PET-OMAD-S (machine-learned potential) run on Ti2TaPd3Ge3 (Amm2) finished: shear modulus (Hill average) = 62.39 GPa, Young's modulus (Hill average) = 166.6 GPa, Poisson's ratio (Hill average) = 0.335, longitudinal speed of sound in a polycrystal = 5.063 km/s, transverse speed of sound in a polycrystal = 2.522 km/s, elastic Debye temperature = 339.3 K
AM05 run on SnGe3 (R-3m) finished: volume = 26.1 Å³/atom
r²SCAN run on PbSn₃Se₂Te₂ (Fmm2, orthorhombic) finished: mean distance from Sn to its 6 nearest neighbours = 3.163 Å
GGA-PBEsol run on MoW₂NbC₄ (Cmm2, orthorhombic) finished: theoretical band gap = 0.00 eV
DD-r2SCANH run on V₂O₅ (P-1, triclinic), +2% uniaxial strain along [100], other dimensions held finished: theoretical band gap = 3.88 eV; vs experiment: unstrained V2O5 (Pmmn): band gap = 2.23 eV
r²SCAN run on Sc2ZnGeN4 (I-4), +0.8% biaxial strain in the (110) plane (remark: without LO-TO splitting) finished: top optical phonon = 693 cm-1
PET-OMat-S (machine-learned potential) run on In₃Se₂S₂ (C2/m, monoclinic), -4.5% biaxial strain in the (001) plane, other dimensions held (remark: without LO-TO splitting) finished: top optical phonon = 250 cm-1
r²SCAN run on Zn₃Mg₃S₂Se₄ (Cm, monoclinic) finished: lowest optical phonon at the zone centre (negative if imaginary) = 54.04 cm⁻¹, mean electronic relative permittivity = 4.982, long-wavelength refractive index (mean over directions) = 2.232